First-principles data

r2SCAN+rVV10 run on hexagonal Hg3AsSe4I (P6_3mc) finished: atomic volume = 28.9 A^3/atom
r2SCAN+rVV10 run on tetragonal Ru2SiO7 (I-4m2) finished: atomic volume = 11.2 A^3/atom
r2SCAN run on triclinic Ca5MgFe4(CO3)12 (P-1) finished: atomic volume = 10.9 A^3/atom
r2SCAN run on orthorhombic TaZn (Imma) finished: atomic volume = 15.5 A^3/atom
r2SCAN run on Sr2Gd2O5 (R3m) finished: atomic volume = 16.1 A^3/atom
r2SCAN run on Cu2GaGe (P3m1), no spin finished: atomic volume = 15.7 A^3/atom
r2SCAN run on monoclinic Mg3Mn2N4 (Cm) finished: atomic volume = 10.5 A^3/atom
r2SCAN+U run on rhombohedral CuCoInO4 (R3m) finished: atomic volume = 11.5 A^3/atom
r2SCAN run on CuCr4VS8 (Pmma) finished: atomic volume = 17.7 A^3/atom
r2SCAN run on orthorhombic Sr3ZrSe5 (Pnma) finished: atomic volume = 31.4 A^3/atom
r2SCAN run on trigonal YIn3O6 (P31m) finished: atomic volume = 13.6 A^3/atom
r2SCAN run on hexagonal Sc2In (P6_3/mmc) finished: atomic volume = 23.0 A^3/atom